DFT results

Task: estimate the RPBE//r2SCAN+rVV10 result for the etch step (*O)2SiF2 + HF(g) + NH3(g) → (*O)SiF3 + *OH + NH3(g) (HF breaking the Si-O back bond, with NH3 as the proton's relay) on silanol-terminated alpha-quartz SiO₂ (0001) surface, 9.7 OH nm⁻², all geminal (1.44 nm² cell) (remark: r2SCAN+rVV10 missed its lab check on barriers; a barrierless path may exist; a better way to the gas may need less; a higher saddle may lie on the way; the saddle covers only a later part of the step).
Answer: overall energy barrier, desorption included (largest energy rise from any state to any later state) 1.71 eV